Simulation summary

Formula	System	Functional	Remark	Lower limit of log10 of the uptake rate on bare Si over that on SiOCH (500 °C)	Lower limit of log10 of the uptake rate on bare Si over that on SiOCH (600 °C)	Upper limit of log10 of the uptake rate on bare Si over that on SiOCH (500 °C)	Upper limit of log10 of the uptake rate on bare Si over that on SiOCH (600 °C)
bare Si(100), with buckled dimers (p(2×2)) versus methylated amorphous SiO2 (a model of SiOCH), with 2.8 Si-CH3 and 1.4 OH per nm²	initial uptake of Si2H6 with no inhibitor, under 10 Pa of precursor	transition-state theory on HSE06-D3(BJ)//r²SCAN+rVV10 (no better than guessing on published processes)	r2SCAN+rVV10 missed its lab check on sticking probabilities; first steps on ideal surfaces, not a film's selectivity; one patch of a glass that a learned potential made; the limits are for a further step that takes 1 s or no time; the slab may have a lower form; this approach missed its lab check on selectivity	8.8	7.1	10.2	9.0